According to sX-LDA, Cs2PdH2 (space group I4/mmm) has an average volume per atom of 25 A^3/atom. At the DFT-r2SCAN level, CdZnSeTe (space group R3m) shows an average volume per atom of 29 A^3/atom. According to optPBE-vdW, PtAlSn (space group F-43m) has an average volume per atom of 20 A^3/atom. According to DFT-HSE06, SrCdCu4O6 (space group Pmm2) has an average volume per atom of 13 A^3/atom.